Simulation summary

La2Ni3ZnSb4 (P-4m2) (-0.5% uniaxial strain along [110]) was studied in PBEsol+DMFT, where its largest lasting moment of a d shell in the paramagnet equals 0.050 μB, its largest instantaneous moment of a d shell equals 0.932 μB and its mass enhancement of the quasiparticles equals 1.130.

Within r2SCAN, Mn3B4 (Immm) is found to have a density of states within about 0.2 eV of the Fermi level of 0.320 states/eV per atom, a spin polarisation near the Fermi level of -2.05 % and a largest spin moment on one atom of 2.404 μB. As measured, it has an ordered moment of 2.92 μB (orthorhombic, for Mn, 4.2 K, Mn I site).